We ran DFT-PBEsol on the (110) surface of Ti3ZnAl2 [P4/mmm] (7.9 Å film) and found that its near-Fermi-level density of states (DOS, window half-width ≈ 0.2 eV) is 1.141 states/eV per atom.

We ran DFT-PBEsol on intermetallic RuCo2Ni [#187] and found that its near-Fermi-level density of states (DOS, window half-width ≈ 0.2 eV) is 1.193 states/eV per atom, its mean Fermi velocity ⟨vF⟩ is 2.854 10⁵ m/s, its spin polarisation of the electronic states near the Fermi level is -32.55 %, its Voigt–Reuss–Hill shear modulus is 123.8 GPa, its VRH Young's modulus is 319.5 GPa and its second-order elastic constant C11 is 442.5 GPa.

When molybdenum vanadium selenide (Mo2VSe6) [#8] is calculated with rVV10, the near-Fermi-level density of states (DOS, window half-width ≈ 0.2 eV) is 0.390 states/eV per atom, the spin polarisation of the electronic states near the Fermi level is -9.79 % and the largest local spin magnetic moment μ_spin is 0.477 μ_B.

When the (100) surface of FePt4Ni3 [I4/mmm] (5.7 Å film) is calculated with DFT-r2SCAN, the near-Fermi-level density of states (DOS, window half-width ≈ 0.2 eV) is 0.969 states/eV per atom, the spin polarisation of the electronic states near the Fermi level is -65.51 % and the largest local spin magnetic moment μ_spin is 3.542 μ_B.

We ran MGGAC on intermetallic CaMgAu2 [#166] and found that its near-Fermi-level density of states (DOS, window half-width ≈ 0.2 eV) is 0.439 states/eV per atom and its mean Fermi velocity ⟨vF⟩ is 7.941 10⁵ m/s.

When the (010) surface of V5Ge [Cmmm] (18.4 Å film) is calculated with HSEsol+SOC, the near-Fermi-level density of states (DOS, window half-width ≈ 0.2 eV) is 0.553 states/eV per atom.

We ran BEEF-vdW on a (110) slab of intermetallic Ag7In3 [#12] (8.1 Å thin film) (remark: doubtful) and found that its near-Fermi-level density of states (DOS, window half-width ≈ 0.2 eV) is 0.300 states/eV per atom.

When a (110) slab of intermetallic Mg2Y3In [#123] (10.6 Å thin film) is calculated with AM05, the near-Fermi-level density of states (DOS, window half-width ≈ 0.2 eV) is 1.271 states/eV per atom.

When a (11-20) slab of titanium indium sulfide (Ti2InS) [#160] (8.4 Å thin film) is calculated with DFT-HSE06, the near-Fermi-level density of states (DOS, window half-width ≈ 0.2 eV) is 0.477 states/eV per atom.

We ran WC on a film with its surfaces parallel to the (110) planes of intermetallic Mn2Fe3Co2 (film thickness ~11 Å, plane indexed on the ordered lattice) and found that its near-Fermi-level density of states (DOS, window half-width ≈ 0.2 eV) is 1.308 states/eV per atom, its spin polarisation of the electronic states near the Fermi level is -1.34 % and its largest local spin magnetic moment μ_spin is 2.543 μ_B.

We ran rVV10 on a sheet of PtNb2Te6 [C2/m] (1 layer) and found that its near-Fermi-level density of states (DOS, window half-width ≈ 0.2 eV) is 0.262 states/eV per atom.

When a (110) slab of Y6AsN2S2 [#12] (5.3 Å thin film) is calculated with DFT-r2SCAN, the near-Fermi-level density of states (DOS, window half-width ≈ 0.2 eV) is 0.810 states/eV per atom.